DFT results

Q: What does PET-OMat-S (machine-learned potential) give for Li₃In₂ [R3̄m, No. 166] ((0001) in-plane biaxial strain of +1%)?
A: The strain energy Es is 1.061 meV per atom and the average in-plane stress (tensile positive) is 0.862 GPa.

Task: estimate the HSE12s result for Ti6CoPd [Pm-3] (remark: without LO-TO splitting).
Answer: highest phonon wavenumber at q = 0 (without LO–TO splitting) 286 cm-1

Task: estimate the WC result for Zr₄CN [Cmmm, No. 65].
Answer: near-Fermi-level density of states (DOS, window half-width ≈ 0.2 eV) 0.648 states/eV per atom

Task: estimate the SCAN+rVV10 result for TiWS₃Se [R3m, No. 160].
Answer: near-Fermi-level density of states (DOS, window half-width ≈ 0.2 eV) 0.342 states/eV per atom